First-principles data

## amorphous gallium zinc oxide with an atomic Ga:Zn ratio of 1:1, O atom (neighbours Ga at 1.86 Å (which has 4 O), Ga at 1.89 Å (4 O), Ga at 1.89 Å (4 O)), no defects, quench #6, broadening = 1 eV, energy calibrated to expt. ZnO peak
r2SCAN with a full core hole results
remark: such values missed their lab check; a learned potential made the glass
E_onset (O K-edge, σ = 0.25 Mb): 533.17 eV
centre of gravity of the oxygen K-edge X-ray absorption spectrum over 528–548 eV: 538.83 eV
1st peak energy in O K-XANES (of 2 peaks): 535.5 eV
energy of the 2nd of 2 maxima in the oxygen K-edge X-ray absorption spectrum: 538.0 eV